Calculated properties

[GGA-PBEsol] wurtzite gallium(III) arsenide (P63mc), Pd_Ga, 1 out of 18 (remark: doubtful): substitution energy = 1.50 eV
[r²SCAN+SOC] chalcopyrite ZGP (I-42d), Sn_Ge, 1 out of 16: substitution energy = 0.22 eV
[r²SCAN+SOC] ZrIr2In (I4/mmm), Sn substituting for In, 1 in 8 (remark: doubtful: it includes the strain energy of another functional's geometry): substitution energy = 0.06 eV
[HSE] Ba2HfNbO6 (I4/mmm), Se substituting for O, 1 in 18: substitution energy = 5.40 eV
[r²SCAN] tetragonal LaYAl2 (P4/mmm), In_Al, 1 out of 16: substitution energy = -0.33 eV
[r²SCAN] trigonal Sn5Ge7 (P3), Ga_Sn (next to 1 Ge and 3 Sn), 1 out of 15: substitution energy = -0.16 eV
[r²SCAN+SOC] orthorhombic KTlSe3 (Cmc21), Zn_Tl, 1 out of 8 (remark: doubtful: it includes the strain energy of another functional's geometry): substitution energy = 0.84 eV
[r²SCAN] Ca4N2ClI (R-3m), O substituting for N, 1 in 8: substitution energy = -2.29 eV
[r²SCAN+SOC] HfCu8In3 (Cm), Zn substituting for In (next to 12 Cu, 3 Hf and 1 In), 1 in 9 (remark: doubtful: it includes the strain energy of another functional's geometry): substitution energy = -0.03 eV
[MACE-MPA-0 (machine-learned potential)] hexagonal dinickel germanide (P63/mmc), Zn_Ge, 1 out of 12: substitution energy = 0.28 eV
[optB88-vdW] NbAu2 (P6/mmm), In substituting for Au, 1 in 18 (remark: doubtful: it includes the strain energy of another functional's geometry): substitution energy = 0.65 eV
[DFT-LDA] trigonal tantalum disilicide (P3112), Sb_Ta, 1 out of 9 (remark: doubtful: it includes the strain energy of another functional's geometry): substitution energy = 5.66 eV
[HSE] monoclinic Ba3In2P4 (C2/c), Si_P (site 1 of 2), 1 out of 16: substitution energy = 2.16 eV
[GGA-PBEsol] orthorhombic BZO (Imma), Bi_Zr, 1 out of 8: substitution energy = 8.08 eV
[MACE-MPA-0 (machine-learned potential)] orthorhombic ordered PbSe0.5Te0.5 (Pmm2), P_Se, 1 out of 8: substitution energy = 1.83 eV
[r²SCAN] rhombohedral Ba2Mg17 (R-3m), K_Ba, 1 out of 4: substitution energy = 1.31 eV